Calculated properties

the gas-phase reaction SiI3N(CH3)2 → SiIN(CH3)2 + I2 was studied in RPBE//PBE0-D3(BJ) (remark: the same calculation in ωB97M-V missed its lab check on main-group barriers), where its ΔH‡(298 K), single step equals 217.0 kJ/mol.
the reaction H2* + I* → HI* + H* on Al-terminated γ-TiAl(110) was studied in harmonic transition-state theory on r2SCAN+rVV10//rev-vdW-DF2 (remark: the same calculation in rev-vdW-DF2 missed its lab check on barriers; probably too high; only an estimate, as no saddle converged; the slab's lower magnetic state isn't used), where its log10(kf/s⁻¹) at 200 °C, per site at unit coverages equals -5.8, its log10(kf/s⁻¹) at 300 °C, per site at unit coverages equals -2.8, its log10(kf/s⁻¹) at 400 °C, per site at unit coverages equals -0.8 and its log10 of the reverse rate coefficient in s⁻¹ per surface site at 300 °C, for unit coverages of the reacting species equals 5.1.
The etch step (*O)2(*S)SiF + H2O(g) → (*O)2SiF(OH) + *SH (H2O breaking the Si-S back bond; S in place of one of the site's O neighbours) on (101)-oriented α-cristobalite SiO2 with 4.9 single surface silanol groups per square nanometer (1.63 nm² supercell) was studied in transition-state theory on rev-vdW-DF2//r2SCAN+rVV10 (remark: r2SCAN+rVV10 missed its lab check on barriers), where its common logarithm of the rate in s⁻¹ per empty site for crossing the barrier from the gas at 1 Torr and 25 °C equals -14.3, its common logarithm of the rate in s⁻¹ per empty site for crossing the barrier from the gas at 1 Torr and 250 °C equals -7.4, its common logarithm of the rate in s⁻¹ per empty site for crossing the barrier from the gas at 1 Torr and 600 °C equals -3.5, its base-10 logarithm of the first-order rate constant in s⁻¹ for reaction of the adsorbed reactant at 25 °C equals -12.4, its base-10 logarithm of the first-order rate constant in s⁻¹ for reaction of the adsorbed reactant at 250 °C equals -1.8 and its base-10 logarithm of the first-order rate constant in s⁻¹ for reaction of the adsorbed reactant at 600 °C equals 3.8.
The Cr interstitial in B-ditantalum pentoxide in C2/c was studied in DD-RSH-CAM (remark: a lower state may be missing; a further charge may be stable; this method missed its lab check), where its most positive thermodynamically stable charge state equals 5 e and its lowest stable defect charge state equals 0.00 e.
Within rev-vdW-DF2, SiH4 adsorbate on the clean (110) surface of niobium (coverage 0.81 per nm², reacted: split into SiH (on Nb) and 3 × H (on Nb), 3 Si-H bonds opened) (remark: the same calculation in r2SCAN+rVV10 missed its lab check) is found to have a reactive adsorption energy from the gas (negative if exothermic) of -3.54 eV.
Within ωB97M-V//ωB97X-D3(BJ), the gas-phase dissociative electron attachment e⁻ + NMe2Pr → CH3NCH2CH2CH3⁻ + CH3 (parent molecule: N,N-dimethylpropylamine) (remark: not checked against measurements) is found to have a 0 K thermochemical limit for the reaction of 2.64 eV.
Within r²SCAN, Ir in Fm-3m (in tension along [110], other stresses relaxed) (remark: past the first instability in r2SCAN) is found to have a shortest Ir–Ir bond length at peak stress among bonds present in the unstrained crystal of 2.68 Å and a longest Ir–Ir bond length at peak stress (bonds as defined in the unstrained crystal) of 2.99 Å.
Within vdW-DF2, SiMe3(NHSiMe3) adsorbed on TiN(111), with a full layer of O in the places of the next N, and H on one O in three (non-dissociative adsorption, θ = 0.62 nm⁻²) (remark: not checked against measurements; an idealized termination) is found to have an adsorption energy (negative if bound) of -0.89 eV.